Relaxed structures from a DFT study of an In vacancy near the interface of HfO2 on In-terminated InAs(001)

They can include metastable forms and reference structures, such as a clean host or a free molecule. Learned potentials proposed many of the starting structures, and made any amorphous part.

A periodic cell (As40H2Hf42In47O95, charge +2, net moment 1 μB), relaxed in r2SCAN:
226
Lattice="12.2171 0 0 0 12.2171 0 -0.5656 0.4822 28.2393" pbc="T T T"
In 5.824 3.107 0.034
O 0.352 0.658 0.118
In 11.918 2.716 0.218
In 8.59 6.778 0.419
In 9.313 11.941 0.411
In 2.684 6.492 0.745
As 3.18 11.821 1.147
As 7.206 4.861 1.642
As 10.636 7.9 1.611
As 1.153 4.592 1.672
As 4.525 8.008 1.749
As 10.129 1.781 1.826
As 7.384 10.846 1.78
As 4.546 1.502 1.879
In 2.881 3.196 3.119
In 11.977 6.241 3.208
In 8.993 9.306 3.198
In 8.73 3.466 3.316
In 5.856 6.348 3.355
In 3.174 9.497 3.38
In 6.081 0.16 3.498
In 11.643 0.556 3.541
As 1.354 7.923 4.614
As 1.375 1.737 4.784
As 4.297 4.756 4.762
As 10.454 4.804 4.815
As 7.486 7.826 4.812
As 10.453 10.84 4.813
As 7.468 1.818 4.951
As 4.51 10.953 5.05
In 12.029 3.28 6.34
In 2.806 6.358 6.265
In 12.068 9.332 6.307
In 2.812 0.211 6.434
In 8.979 0.196 6.42
In 5.823 3.299 6.393
In 8.956 6.308 6.392
In 6.004 9.296 6.461
As 10.551 1.714 7.878
As 4.312 1.774 7.924
As 7.388 4.81 7.893
As 1.295 4.859 7.866
As 4.373 7.782 7.867
As 10.517 7.837 7.86
As 1.345 10.819 7.892
As 7.493 10.867 7.97
In 8.982 3.275 9.337
In 5.854 0.191 9.394
In 2.8 3.326 9.445
In 12.024 12.337 9.409
In 5.87 6.307 9.473
In 11.996 6.356 9.478
In 2.889 9.302 9.452
In 9.027 9.292 9.496
As 7.446 1.739 10.797
As 1.272 1.717 10.893
As 10.408 4.827 10.941
As 4.292 4.858 11.012
As 7.414 7.805 11.017
As 1.33 7.853 11.042
As 10.647 10.735 10.994
As 4.421 10.826 10.956
In 8.92 12.276 12.194
In 5.975 3.319 12.319
In 11.907 3.219 12.386
In 2.82 12.38 12.363
In 8.908 6.292 12.606
In 5.963 9.367 12.608
In 2.773 6.35 12.663
In -0.017 9.372 12.781
As 4.496 1.675 13.673
As 10.209 1.704 13.729
As 1.237 4.591 14.026
As 7.736 10.796 13.954
As 7.33 4.701 14.13
As 10.576 7.658 14.169
As 4.291 7.968 14.175
As 1.512 11.086 14.237
In 6.001 12.348 15.12
In 3.088 3.163 15.246
In 11.8 0.438 15.31
In 8.511 2.728 15.505
In 11.515 5.537 15.519
In 5.578 6.101 15.495
In 9.432 9.398 15.768
In 3.23 9.729 15.952
O 11.068 10.801 16.046
O 10.065 4.133 16.137
O 3.907 4.907 16.081
O 5.144 10.811 16.235
O 6.678 1.7 16.443
O 2.743 1.713 16.633
O -0.142 2.001 16.788
H 8.163 9.331 16.931
O 9.42 1.687 17.186
O 1.568 9.256 17.311
O 10.87 8.363 17.567
O 11.783 5.36 17.697
O 5.612 6.336 17.654
O 8.429 6.539 17.651
Hf -0.259 10.125 17.737
Hf 10.706 3.218 17.829
O 4.126 9.042 17.826
Hf 1.455 1.691 18.033
Hf 3.868 5.292 18.091
Hf 5.672 10.359 18.187
Hf 5.829 1.81 18.273
O 4.697 3.365 18.331
O 0.787 11.939 18.289
Hf 10.237 6.714 18.496
O 7.519 11.397 18.536
O 4.895 12.28 18.507
O 2.278 3.915 18.574
O 10.107 10.893 18.627
O 2.291 6.537 18.715
Hf 9.069 0.495 18.798
Hf 7.076 6.806 18.99
O 6.908 8.879 19.005
Hf 2.575 8.67 19.087
O 0.104 3.081 19.212
O 9.734 4.59 19.156
O 7.543 2.029 19.267
Hf 0.766 5.157 19.45
O 10.017 2.117 19.647
O 2.58 1.287 19.704
O 0.462 9.61 19.67
Hf 8.627 9.961 19.726
O 2.893 10.586 19.766
O 9.011 7.759 19.877
O 11.756 6.864 19.958
O 4.353 5.121 20.08
O 7.223 5.081 20.097
Hf 3.47 3.219 20.25
O 4.326 7.908 20.221
Hf 8.459 3.5 20.319
O 5.329 10.444 20.26
O 5.045 1.889 20.434
Hf 1.218 11.503 20.407
Hf 4.226 12.118 20.469
O 11.714 12.515 20.567
O 8.964 11.844 20.767
O 2.135 4.898 21.024
Hf 11.526 2.37 21.101
O 1.826 7.847 21.133
O 10.202 9.525 21.235
Hf -0.064 8.414 21.253
O -0.294 4.542 21.384
Hf 3.443 6.51 21.45
O 6.858 7.31 21.514
Hf 5.585 8.905 21.532
O 7.655 9.758 21.729
O 1.197 2.51 21.873
O 2.639 12.162 21.851
O 5.796 12.332 21.907
O 9.717 3.238 21.988
O 6.952 3.279 22.034
Hf 8.859 7.951 22.007
O 8.852 5.849 22.072
Hf 10.552 11.5 22.071
O 0.39 10.447 22.156
O 3.72 2.882 22.3
Hf 6.873 5.303 22.317
Hf 5.5 1.963 22.576
O 4.974 5.612 22.555
O 10.849 7.407 22.607
O 11.154 1.149 22.696
Hf 10.552 5.083 22.782
O 4.198 8.082 22.823
Hf 1.401 4.46 22.91
Hf 7.145 11.393 23.146
Hf 2.265 1.421 23.261
O 5.574 10.117 23.291
O 2.72 5.87 23.372
O 9.015 12.256 23.481
O 0.065 5.662 23.849
Hf 9.875 1.94 24.005
O 8.673 8.06 24.007
O 10.821 10.597 24
O 6.638 1.036 24.093
O 11.148 3.497 24.105
O 4.032 1.013 24.178
O 1.913 3.163 24.337
O 6.843 5.364 24.355
Hf 0.703 10.595 24.352
O 0.963 12.613 24.372
Hf 4.523 6.121 24.48
Hf 4.247 9.278 24.602
O 9.832 5.691 24.668
Hf 10.656 7.739 24.733
O 0.404 8.546 24.666
O 2.712 10.57 24.774
O 8.37 3.009 24.85
O 7.779 10.476 24.977
O 5.766 7.843 25.113
O 3.22 7.644 25.303
O 10.633 0.932 25.549
O 4.125 4.543 25.523
Hf 9.611 11.235 25.587
Hf 11.596 4.761 25.716
Hf 7.51 8.521 25.702
Hf 8.252 4.858 25.842
Hf 6.984 1.834 25.904
Hf 3.874 12.346 26.031
Hf 1.367 7.327 26.063
O 9.915 9.11 26.065
O 1.37 5.307 26.185
O 4.952 10.505 26.169
Hf 2.475 3.602 26.324
O 11.527 6.783 26.258
O 0.096 11.002 26.31
Hf 0.283 0.887 26.501
O 2.336 1.368 26.536
O 8.18 0.516 26.623
O 0.29 3.078 26.6
O 8.147 6.731 26.612
O 5.214 1.408 26.737
O 6.918 3.65 26.938
O 10.027 4.28 26.942
H 2.874 6.699 27.417
O 9.965 11.133 27.635
O 0.953 8.42 27.711
O 7.023 8.88 27.659
In 11.346 9.523 27.706
O 3.281 3.982 28.06
O 3.585 11.579 28.11
In 5.324 10.05 28.224

A periodic cell (As40H2Hf42In47O95, charge +3), relaxed in r2SCAN:
226
Lattice="12.2171 0 0 0 12.2171 0 -0.5656 0.4822 28.2393" pbc="T T T"
In 5.913 9.61 0.035
O 1.461 12.122 0.241
As 3.28 0.311 0.26
In 11.859 3.21 0.395
In 8.582 6.822 0.44
In 9.186 11.966 0.372
In 2.668 6.638 0.836
As 7.153 4.968 1.631
As 0.922 10.843 1.592
As 10.528 7.972 1.679
As 10.316 1.684 1.754
As 4.462 8.192 1.802
As 7.138 11.181 1.774
As 1.321 4.648 1.885
In 3.224 2.944 3.179
In 8.768 3.348 3.195
In 8.824 9.525 3.188
In 2.834 9.699 3.223
In 5.447 0.784 3.266
In 11.936 6.319 3.28
In 11.918 0.271 3.354
In 5.758 6.472 3.355
As 1.28 7.992 4.645
As 1.317 1.813 4.734
As 10.343 4.83 4.741
As 7.325 1.85 4.801
As 4.249 4.856 4.764
As 7.411 7.94 4.767
As 10.368 10.944 4.8
As 4.36 11.108 4.812
In 8.863 0.278 6.333
In 11.961 3.324 6.263
In 5.829 3.41 6.347
In 2.735 6.43 6.276
In 8.884 6.384 6.33
In 11.953 9.404 6.294
In 5.868 9.472 6.303
In 2.738 0.281 6.365
As 4.289 1.835 7.849
As 10.466 1.772 7.81
As 1.224 4.89 7.83
As 4.328 7.904 7.8
As 10.448 7.872 7.839
As 1.283 10.886 7.85
As 7.36 4.894 7.88
As 7.395 10.937 7.893
In 11.955 0.183 9.35
In 8.947 3.335 9.308
In 5.796 0.258 9.352
In 2.767 3.359 9.386
In 5.809 6.399 9.415
In 11.948 6.39 9.45
In 2.826 9.374 9.409
In 8.937 9.356 9.428
As 7.412 1.786 10.768
As 1.232 1.754 10.853
As 10.379 4.859 10.937
As 10.598 10.768 10.939
As 4.38 10.873 10.928
As 4.261 4.902 10.965
As 7.38 7.843 10.991
As 1.298 7.888 11.008
In 8.913 12.338 12.148
In 5.946 3.365 12.29
In 2.775 12.415 12.333
In 11.889 3.25 12.369
In 8.884 6.331 12.585
In 2.742 6.376 12.622
In 5.91 9.386 12.563
In -0.056 9.394 12.734
As 4.463 1.709 13.649
As 10.218 1.709 13.739
As 7.677 10.864 13.894
As 1.215 4.622 14.025
As 7.329 4.707 14.123
As 10.549 7.69 14.17
As 4.277 7.969 14.166
As 1.507 11.081 14.218
In 5.949 12.379 15.111
In 3.053 3.172 15.236
In 11.816 0.42 15.301
In 8.527 2.734 15.507
In 11.498 5.557 15.53
In 5.564 6.091 15.475
In 9.341 9.529 15.61
In 3.239 9.72 15.943
O 3.9 4.898 16.107
O 11.056 10.797 16.072
O 10.082 4.126 16.179
O 5.155 10.812 16.248
O 6.687 1.696 16.453
O 2.776 1.726 16.657
O -0.121 1.972 16.82
H 8.268 9.328 16.953
O 9.432 1.676 17.216
O 1.601 9.243 17.327
O 11.817 5.321 17.742
O 5.637 6.311 17.663
O 8.475 6.496 17.671
O 10.955 8.309 17.651
Hf -0.264 10.069 17.73
Hf 10.737 3.191 17.846
O 4.156 9.022 17.842
Hf 1.483 1.661 18.047
Hf 3.897 5.277 18.099
Hf 5.71 10.334 18.179
Hf 5.859 1.795 18.275
O 0.828 11.91 18.319
O 4.728 3.355 18.367
Hf 10.276 6.675 18.528
O 4.933 12.259 18.525
O 2.31 3.894 18.618
O 7.559 11.36 18.554
O 10.152 10.873 18.67
Hf 9.098 0.467 18.81
O 2.318 6.512 18.761
Hf 7.111 6.77 18.983
O 6.938 8.839 19.016
Hf 2.607 8.644 19.086
O 9.773 4.55 19.206
O 7.567 2.001 19.286
O 0.137 3.042 19.258
Hf 0.793 5.118 19.486
O 2.599 1.258 19.737
O 10.045 2.075 19.69
O 0.503 9.577 19.693
Hf 8.666 9.919 19.731
O 2.935 10.547 19.804
O 9.041 7.723 19.909
O 11.784 6.812 20.018
O 4.386 5.104 20.109
O 7.261 5.052 20.12
Hf 3.509 3.209 20.255
Hf 8.498 3.455 20.344
O 4.348 7.874 20.253
O 5.371 10.411 20.26
Hf 1.245 11.474 20.381
O 5.067 1.866 20.456
Hf 4.261 12.08 20.47
O 11.741 12.486 20.6
O 8.981 11.802 20.802
Hf 11.563 2.328 21.133
O 2.171 4.858 21.086
O 1.858 7.8 21.205
Hf -0.027 8.369 21.267
O 10.242 9.486 21.267
O -0.247 4.495 21.437
Hf 3.479 6.468 21.478
O 6.894 7.273 21.541
Hf 5.63 8.872 21.524
O 7.691 9.713 21.738
O 2.657 12.131 21.876
O 5.833 12.294 21.902
O 1.221 2.487 21.963
O 9.765 3.179 22.045
O 7.004 3.252 22.036
Hf 8.906 7.912 22.034
O 8.9 5.805 22.118
Hf 10.588 11.464 22.079
O 0.432 10.43 22.193
O 3.733 2.843 22.336
Hf 6.904 5.279 22.29
Hf 5.549 1.931 22.555
O 5.003 5.532 22.588
O 10.897 7.378 22.672
O 11.243 1.099 22.759
Hf 10.616 5.061 22.824
O 4.268 7.986 22.855
Hf 1.473 4.397 22.978
Hf 7.201 11.357 23.116
Hf 2.342 1.383 23.238
O 5.602 10.082 23.279
O 2.802 5.775 23.472
O 9.072 12.22 23.483
O 0.143 5.589 23.908
O 6.725 1.052 24.046
Hf 9.864 1.921 23.965
O 8.697 8.038 24.038
O 10.857 10.542 24.009
O 4.101 0.968 24.129
O 11.194 3.447 24.171
Hf 0.721 10.503 24.333
O 6.822 5.349 24.372
O 2.03 3.106 24.485
Hf 4.615 6.115 24.509
Hf 4.279 9.191 24.576
O 1.103 12.623 24.555
O 9.884 5.675 24.696
O 0.456 8.521 24.7
O 2.763 10.526 24.718
Hf 10.663 7.765 24.8
O 8.437 3.031 24.86
O 7.81 10.471 24.958
O 5.801 7.797 25.118
O 3.25 7.596 25.339
O 10.685 0.931 25.545
Hf 9.644 11.21 25.609
Hf 7.531 8.548 25.732
Hf 11.606 4.709 25.756
Hf 8.264 4.885 25.816
Hf 6.988 1.827 25.888
O 4.218 4.703 25.903
Hf 3.983 12.134 25.881
Hf 1.389 7.277 26.114
O 9.906 9.123 26.131
O 5.031 10.403 26.124
O 1.351 5.223 26.33
O 11.567 6.738 26.251
O 0.047 10.975 26.258
Hf 0.287 0.787 26.366
Hf 2.471 3.585 26.443
O 8.232 0.522 26.53
O 5.294 1.147 26.645
O 8.135 6.741 26.619
O 2.442 1.336 26.714
O 0.269 2.926 26.86
O 6.922 3.67 26.869
O 10.041 4.386 27.01
H 2.874 6.617 27.532
O 10.028 11.279 27.643
O 0.958 8.401 27.688
O 7.034 8.928 27.667
In 5.221 4.367 27.901
In 11.394 9.639 27.941
O 3.376 11.531 27.864
O 3.416 3.457 28.178

A periodic cell (As40H2Hf42In47O95, charge +1), relaxed in r2SCAN:
226
Lattice="12.2171 0 0 0 12.2171 0 -0.5656 0.4822 28.2393" pbc="T T T"
In 6.013 9.639 0.057
In 11.745 2.798 0.272
In 9.754 12.17 0.314
In 8.656 6.812 0.437
As 3.275 0.117 0.534
In 5.963 2.785 0.515
In 2.823 6.69 0.815
As 1.146 4.798 1.609
As 10.654 8.018 1.618
As 7.623 11.071 1.601
As 7.289 4.926 1.692
As 1.371 11.056 1.654
As 4.578 8.22 1.875
As 10.239 1.855 2.108
In 6.164 0.738 2.754
In 11.975 6.421 3.237
In 9.035 9.482 3.181
In 12.054 0.331 3.291
In 5.937 6.493 3.318
In 2.952 9.695 3.341
In 8.8 3.625 3.444
In 2.527 3.706 3.494
As 4.611 11.328 4.595
As 1.385 7.982 4.704
As 7.398 1.882 4.836
As 4.393 4.937 4.825
As 7.523 7.998 4.792
As 10.534 10.977 4.792
As 1.363 1.822 4.852
As 10.521 4.971 4.888
In 5.966 9.627 6.195
In 2.997 0.311 6.306
In 8.978 0.306 6.294
In 12.07 9.442 6.306
In 5.867 3.345 6.387
In 12.031 3.378 6.383
In 2.847 6.498 6.351
In 8.974 6.483 6.396
As 4.466 8.023 7.776
As 1.438 10.958 7.801
As 10.525 1.791 7.85
As 4.355 1.857 7.943
As 1.335 4.942 7.899
As 7.416 4.917 7.856
As 10.551 7.952 7.896
As 7.499 10.986 7.886
In -0.147 0.207 9.33
In 8.993 3.371 9.317
In 5.907 0.271 9.379
In 5.895 6.455 9.391
In 2.917 9.424 9.4
In 2.828 3.399 9.455
In 12.025 6.44 9.485
In 9.008 9.41 9.451
As 7.481 1.824 10.801
As 1.294 1.777 10.885
As 10.438 4.89 10.939
As 10.686 10.818 10.941
As 4.46 10.904 10.948
As 4.346 4.963 10.971
As 1.387 7.939 11.017
As 7.448 7.881 11.001
In 8.982 12.361 12.165
In 5.998 3.403 12.308
In 2.843 0.218 12.353
In 11.93 3.272 12.381
In 2.808 6.409 12.638
In 8.937 6.353 12.591
In 5.973 9.409 12.589
In 0.003 9.425 12.739
As 4.519 1.737 13.662
As 10.255 1.745 13.75
As 7.748 10.878 13.911
As 1.264 4.644 14.024
As 7.368 4.745 14.139
As 10.613 7.699 14.161
As 4.326 7.997 14.182
As 1.546 11.112 14.224
In 5.996 12.382 15.122
In 11.838 0.435 15.31
In 3.08 3.172 15.254
In 8.535 2.752 15.512
In 11.536 5.559 15.537
In 5.593 6.113 15.504
In 9.4 9.491 15.653
In 3.242 9.738 15.953
O 11.094 10.796 16.046
O 3.919 4.913 16.087
O 10.1 4.139 16.159
O 5.163 10.829 16.237
O 6.695 1.712 16.454
O 2.75 1.706 16.636
O -0.116 1.98 16.813
H 8.235 9.284 16.91
O 9.44 1.688 17.186
O 1.589 9.239 17.312
O 10.937 8.306 17.599
O 11.818 5.324 17.724
O 5.622 6.326 17.666
O 8.45 6.485 17.663
Hf -0.26 10.075 17.735
Hf 10.739 3.198 17.842
O 4.139 9.038 17.825
Hf 1.478 1.651 18.054
Hf 3.875 5.28 18.094
Hf 5.689 10.349 18.188
Hf 5.853 1.8 18.285
O 4.714 3.353 18.337
O 0.816 11.906 18.317
Hf 10.258 6.679 18.509
O 7.542 11.369 18.51
O 4.914 12.274 18.52
O 2.299 3.897 18.587
O 10.127 10.847 18.607
O 2.298 6.513 18.747
Hf 9.096 0.463 18.784
Hf 7.098 6.771 19
O 6.914 8.853 19.003
Hf 2.589 8.648 19.089
O 0.133 3.043 19.247
O 9.767 4.558 19.177
O 7.571 2 19.273
Hf 0.777 5.114 19.488
O 2.618 1.291 19.728
O 10.042 2.081 19.655
O 0.482 9.561 19.688
Hf 8.641 9.925 19.72
O 2.909 10.562 19.779
O 9.019 7.727 19.866
O 11.757 6.81 20.002
O 7.233 5.033 20.093
O 4.37 5.107 20.078
Hf 3.502 3.204 20.25
O 4.32 7.887 20.219
Hf 8.485 3.472 20.324
O 5.346 10.429 20.258
Hf 1.214 11.436 20.431
O 5.08 1.884 20.451
Hf 4.232 12.101 20.477
O 11.735 12.477 20.582
O 9.002 11.798 20.713
O 2.155 4.821 21.049
Hf 11.541 2.316 21.13
O 1.832 7.799 21.167
O 10.217 9.472 21.239
Hf -0.057 8.359 21.285
O -0.277 4.483 21.444
Hf 3.452 6.463 21.451
O 6.875 7.258 21.489
Hf 5.603 8.864 21.51
O 7.66 9.722 21.723
O 2.636 12.118 21.865
O 5.761 12.312 21.932
O 1.189 2.456 21.954
O 6.989 3.245 22.045
O 9.722 3.173 22.015
Hf 8.883 7.898 22.007
O 8.893 5.782 22.057
Hf 10.544 11.451 22.078
O 0.388 10.408 22.192
O 3.718 2.824 22.335
Hf 6.903 5.271 22.335
O 4.993 5.532 22.542
Hf 5.529 1.949 22.591
O 11.15 1.093 22.717
O 10.871 7.366 22.668
O 4.231 7.981 22.817
Hf 10.566 5.016 22.853
Hf 1.452 4.367 22.96
O 5.515 10.066 23.243
Hf 7.1 11.346 23.175
Hf 2.297 1.359 23.282
O 2.745 5.8 23.369
O 8.969 12.187 23.358
Hf 9.739 1.888 23.923
O 0.104 5.527 23.906
O 8.593 7.948 23.963
O 10.799 10.548 24.025
O 6.643 1.013 24.102
O 11.065 3.411 24.196
O 4.004 0.936 24.251
O 6.826 5.302 24.374
Hf 0.658 10.549 24.407
O 1.953 3.078 24.47
Hf 4.551 6.101 24.463
O 1.018 12.608 24.474
Hf 4.244 9.182 24.586
O 9.833 5.65 24.718
O 0.372 8.53 24.731
Hf 10.594 7.712 24.805
O 2.701 10.498 24.786
O 8.317 2.961 24.886
O 7.694 10.446 24.968
O 5.747 7.785 25.098
O 3.18 7.586 25.28
O 10.557 0.822 25.402
O 4.12 4.59 25.587
Hf 9.547 11.11 25.635
Hf 7.522 8.464 25.722
Hf 11.61 4.716 25.762
Hf 8.188 4.77 25.91
Hf 6.934 1.745 25.987
O 9.687 9.014 25.999
Hf 3.836 12.094 26.005
Hf 1.348 7.339 26.136
O 4.958 10.396 26.152
O 1.395 5.305 26.308
O 11.544 6.731 26.28
O 0.098 11.046 26.33
Hf 0.096 0.946 26.383
Hf 2.555 3.689 26.415
O 8.245 0.482 26.608
O 8.102 6.657 26.639
O 5.201 1.116 26.73
O 0.336 3.055 26.724
O 2.223 1.047 26.995
O 6.91 3.521 27.036
O 10.01 4.258 26.973
H 2.94 6.68 27.495
O 9.933 10.959 27.619
O 1.029 8.466 27.738
O 7.009 8.837 27.652
O 11.289 1.136 28.054
O 3.458 3.531 28.129
O 3.537 11.433 28.079
In -0.495 9.935 28.153

A periodic cell (As40H2Hf42In47O95, charge -1), relaxed in r2SCAN:
226
Lattice="12.2171 0 0 0 12.2171 0 -0.5656 0.4822 28.2393" pbc="T T T"
In 5.987 9.709 0.046
In 11.817 2.771 0.248
In 9.864 12.173 0.294
In 5.937 2.726 0.497
In 8.67 6.87 0.46
In 2.845 6.67 0.825
As 3.372 0.151 1.011
As 1.15 4.788 1.625
As 7.318 4.914 1.642
As 10.693 8.082 1.617
As 7.631 11.111 1.576
As 4.582 8.219 1.895
As 1.534 10.928 1.906
As 10.323 1.816 2.106
In 5.736 0.475 2.606
In 11.903 6.372 3.223
In 8.993 9.48 3.173
In 12.099 0.258 3.327
In 5.978 6.465 3.28
In 8.706 3.491 3.395
In 2.53 3.673 3.499
In 2.972 9.491 3.568
As 7.213 1.719 4.682
As 4.404 4.915 4.818
As 10.456 4.855 4.849
As 1.309 7.827 4.813
As 7.516 7.965 4.822
As 10.502 10.949 4.812
As 4.606 11.142 4.798
As 1.392 1.777 4.886
In 8.859 0.27 6.228
In 5.867 3.26 6.328
In 12.013 9.388 6.328
In 5.944 9.48 6.336
In 2.974 0.219 6.377
In 11.996 3.312 6.366
In 2.821 6.37 6.404
In 8.959 6.4 6.371
As 10.456 1.725 7.813
As 7.386 4.845 7.844
As 1.377 10.893 7.846
As 1.288 4.844 7.942
As 4.415 7.897 7.862
As 10.508 7.877 7.912
As 7.496 10.93 7.93
As 4.347 1.821 7.954
In 11.998 0.161 9.327
In 8.972 3.32 9.305
In 5.89 0.227 9.383
In 5.877 6.352 9.426
In 2.881 9.369 9.428
In 2.808 3.325 9.478
In 12.002 6.391 9.497
In 8.992 9.352 9.476
As 7.463 1.783 10.811
As 1.248 1.716 10.891
As 10.406 4.845 10.946
As 4.311 4.896 11.008
As 7.414 7.829 11.017
As 1.35 7.895 11.047
As 10.653 10.773 10.969
As 4.434 10.866 10.955
In 8.938 12.309 12.186
In 5.983 3.353 12.324
In 11.907 3.235 12.384
In 2.817 12.396 12.358
In 8.911 6.314 12.599
In 5.96 9.389 12.599
In 2.79 6.376 12.655
In -0.02 9.405 12.76
As 4.498 1.697 13.672
As 10.225 1.714 13.748
As 7.741 10.824 13.947
As 1.244 4.612 14.024
As 7.345 4.717 14.147
As 10.588 7.671 14.165
As 4.306 7.982 14.188
As 1.524 11.093 14.24
In 5.999 12.363 15.128
In 11.82 0.436 15.319
In 3.084 3.171 15.252
In 8.519 2.73 15.518
In 11.52 5.544 15.528
In 5.59 6.112 15.509
In 9.435 9.417 15.749
In 3.236 9.734 15.961
O 11.085 10.795 16.048
O 10.074 4.135 16.148
O 3.915 4.914 16.081
O 5.151 10.823 16.244
O 6.686 1.703 16.458
O 2.733 1.707 16.624
O -0.134 1.995 16.799
H 8.175 9.311 16.92
O 9.43 1.687 17.193
O 1.578 9.245 17.313
O 10.893 8.34 17.563
O 11.798 5.348 17.701
O 5.617 6.338 17.663
O 8.433 6.514 17.659
Hf -0.253 10.109 17.747
Hf 10.718 3.212 17.841
O 4.134 9.044 17.826
Hf 1.464 1.672 18.045
Hf 3.87 5.288 18.095
Hf 5.678 10.359 18.202
Hf 5.848 1.809 18.299
O 4.71 3.36 18.323
O 0.802 11.923 18.29
Hf 10.242 6.702 18.501
O 7.531 11.391 18.534
O 4.908 12.283 18.518
O 2.289 3.913 18.569
O 10.116 10.866 18.61
O 2.294 6.533 18.71
Hf 9.09 0.479 18.809
Hf 7.085 6.792 19.011
O 6.911 8.875 19.006
Hf 2.582 8.662 19.098
O 0.121 3.07 19.217
O 9.755 4.582 19.163
O 7.565 2.019 19.285
Hf 0.772 5.143 19.465
O 2.611 1.299 19.7
O 10.036 2.11 19.65
O 0.474 9.583 19.677
Hf 8.633 9.945 19.737
O 2.902 10.584 19.763
O 9.018 7.753 19.858
O 11.758 6.845 19.971
O 4.368 5.118 20.071
O 7.23 5.057 20.084
O 4.332 7.907 20.211
Hf 3.485 3.213 20.256
Hf 8.472 3.5 20.338
O 5.335 10.444 20.267
O 5.061 1.891 20.447
Hf 1.223 11.468 20.443
Hf 4.232 12.121 20.486
O 11.741 12.496 20.563
O 9.011 11.824 20.737
O 2.148 4.883 21.012
Hf 11.542 2.355 21.113
O 1.838 7.83 21.131
O 10.22 9.498 21.234
Hf -0.056 8.389 21.281
O -0.285 4.517 21.409
Hf 3.466 6.497 21.451
O 6.875 7.282 21.484
Hf 5.606 8.889 21.531
O 7.667 9.745 21.716
O 2.643 12.161 21.85
O 1.212 2.482 21.885
O 5.786 12.333 21.926
O 9.725 3.215 22
O 6.966 3.276 22.05
O 8.887 5.809 22.044
Hf 8.881 7.919 22.013
Hf 10.569 11.467 22.091
O 0.401 10.413 22.164
O 3.72 2.897 22.304
Hf 6.903 5.289 22.369
O 4.997 5.588 22.55
Hf 5.502 1.951 22.623
O 10.872 7.397 22.647
O 11.128 1.132 22.669
Hf 10.56 5.043 22.843
O 4.221 8.043 22.809
Hf 1.436 4.429 22.914
Hf 7.123 11.386 23.192
Hf 2.289 1.422 23.3
O 2.733 5.862 23.345
O 5.555 10.093 23.267
O 9.018 12.176 23.409
O 0.096 5.585 23.868
Hf 9.808 1.897 23.968
O 8.602 7.98 23.956
O 10.844 10.549 24.04
O 4.083 1.019 24.136
O 6.705 1.046 24.096
O 11.107 3.442 24.163
O 0.908 12.604 24.297
O 1.889 3.15 24.371
O 6.853 5.334 24.38
Hf 0.727 10.569 24.405
Hf 4.524 6.121 24.477
Hf 4.265 9.245 24.62
O 9.857 5.687 24.7
O 0.398 8.54 24.729
O 2.746 10.586 24.704
O 8.377 3.013 24.848
Hf 10.621 7.747 24.803
O 7.701 10.477 24.986
O 5.759 7.806 25.098
O 3.192 7.634 25.289
O 10.647 0.84 25.416
O 4.117 4.545 25.496
Hf 9.575 11.126 25.614
Hf 11.652 4.745 25.739
Hf 7.528 8.486 25.738
Hf 8.24 4.816 25.918
Hf 7.034 1.813 25.975
O 9.69 9.04 25.985
Hf 3.865 12.28 26.036
Hf 1.367 7.332 26.144
O 1.422 5.304 26.249
O 4.913 10.437 26.192
O 11.557 6.754 26.276
Hf 0.257 0.976 26.352
O 2.336 1.375 26.389
Hf 2.571 3.596 26.4
O 0.32 11.093 26.359
O 8.324 0.519 26.604
O 5.278 1.25 26.686
O 0.346 3.101 26.717
O 8.14 6.698 26.65
O 7.003 3.576 27.004
O 10.056 4.277 26.963
H 2.941 6.663 27.496
O 10.061 10.98 27.585
O 6.995 8.865 27.652
O 1.06 8.463 27.755
O 11.449 1.12 28.052
O 3.462 3.685 28.107
O 3.568 11.696 28.081
In -0.33 10.047 28.197
